DFT results

SG4 predicts that La6InSn2 (10-10) (space group P-62m, No. 189) (22.6 Å thick) has a work function of 2.6 eV.
SCAN+rVV10 gives CaNi4Si2 (001) (space group P42/mnm, No. 136) (7.2 Å thick) a work function of 4.0 eV.
HSEsol predicts that a (10-10) film of CdO (about 13 Å thick, with Se for the outermost O) has a work function of 5.3 eV.
DFT-PBEsol predicts that the (11-20) surface of RuCo3Cu (space group R3m) (3.8 Å film) has a work function of 4.5 eV.
HISS predicts that the (101) surface of HfTa4Nb5 (space group P4/mmm) (6.4 Å film) has a work function of 3.8 eV.
DFT-r2SCAN gives NaZr2AsTe2 (11-20) (space group R-3m, No. 166) (5.9 Å thick) a work function of 4.0 eV.
DFT-HSE06 predicts that Pt3Pd2Zn4 (10-11) (space group P-3m1, No. 164) (10.1 Å thick) has a work function of 4.4 eV.
MGGAC predicts that a thin film exposing the (110) face of MgMnRhPt (around 9 Å in thickness) has a work function of 4.3 eV.
DFT-HSE06 gives a thin film exposing the (110) face of Ta5W4Ru (around 9 Å in thickness) a work function of 4.8 eV.
DFT-HSE06 predicts that Sc8Te (10-10) (space group P-62m, No. 189) (14.5 Å thick) (remark: doubtful: the differences between the cells may be largely numerical noise or rounding) has a work function of 3.4 eV.
DFT (LDA) predicts that VPd5 (100) (space group Cmmm, No. 65) (5.8 Å thick) has a work function of 4.9 eV.
DFT (LDA) predicts that ScHfRhZn (110) (space group P4mm, No. 99) (9.1 Å thick) has a work function of 3.7 eV.